With PBEsol, we obtain for rutile GeO2 (P42/mnm) an energy relative to the Ima2 structure of -111.8 meV/atom.

Calculations on stishovite (silicon(IV) oxide) (P4₂/mnm, #136) with rSCAN yield an energy relative to the Ima2 structure of 122.1 meV/atom.